NPd$_{2}$Zr$_{4}$ (Fd-3m, No. 227) was studied in DFT-r2SCAN, where its magnetic moment equals 0.0 μB per atom.

Ag$_{2}$AsCuSe$_{4}$ (I-4, No. 82) was studied in DFT-HSE06, where its magnetic moment equals 0.0 μB per atom.

La$_{4}$Sb$_{5}$Th (I4/m, No. 87) was studied in DFT-PBEsol, where its magnetic moment equals 0.0 μB per atom.

Within DFT-r2SCAN, Ni$_{2}$SnY$_{2}$ (Immm, No. 71) is found to have a magnetic moment of 0.0 μB per atom.

Nb2Se (P4/nmm) was studied in vdW-DF3-opt2, where its magnetic moment equals 0.0 μB per atom.

Within DFT-r2SCAN, AsNb$_{9}$O$_{25}$ (I-4, No. 82) is found to have a magnetic moment of 0.0 μB per atom.

Within r2SCAN+rVV10, aluminum selenide (Al$_{2}$Se$_{3}$) (I4$_{1}$md, No. 109) is found to have a magnetic moment of 0.0 μB per atom.

rosiaite-type calcium metaantimonate was studied in DFT-HSE06, where its magnetic moment equals 0.0 μB per atom.

ordered CaHg$_{0.5}$Cd$_{0.5}$Se$_{2}$ (I-42m, No. 121) was studied in DFT-r2SCAN, where its magnetic moment equals 0.0 μB per atom.

ilmenite-type ZnSnO3 (R-3) was studied in DFT-HSE06, where its magnetic moment equals 0.0 μB per atom.

TbS (Fm-3m) was studied in DFT-r2SCAN (remark: 4f moments left out), where its magnetic moment equals 0.0 μB per atom.

ordered Mg$_{0.5}$Cd$_{0.5}$Se (P-4m2, No. 115) was studied in HSEsol, where its magnetic moment equals 0.0 μB per atom.

Within DFT-r2SCAN, CrO$_{6}$Pb$_{3}$ (Cmc2$_{1}$, No. 36) is found to have a magnetic moment of 0.0 μB per atom.

BiIn$_{2}$Pu (P4/mmm, No. 123) was studied in DFT-r2SCAN, where its magnetic moment equals 0.0 μB per atom.

Within DFT-HSE06, GaO$_{6}$Sc$_{3}$ (R-3, No. 148) is found to have a magnetic moment of 0.0 μB per atom.

Within DFT-r2SCAN, NSiTa$_{3}$ (Cmcm, No. 63) is found to have a magnetic moment of 0.0 μB per atom.